First-principles data

At the hybrid DFT (HSE06) level, Na2BiNbO6 (space group P21/c, monoclinic) shows an E_f of -1.80 eV atom⁻¹.
At the r²SCAN+U level, Tl4TiSnO6 (space group P-1, triclinic) shows an E_f of -1.70 eV atom⁻¹.
At the DFT (r2SCAN) level, ordered Ba0.75Sr0.25ZrO3 (space group Cmcm, orthorhombic) shows an E_f of -3.59 eV atom⁻¹.
At the DFT (r2SCAN) level, Fe2Co3NiAlSi (space group R3m, rhombohedral) shows an E_f of -0.39 eV atom⁻¹.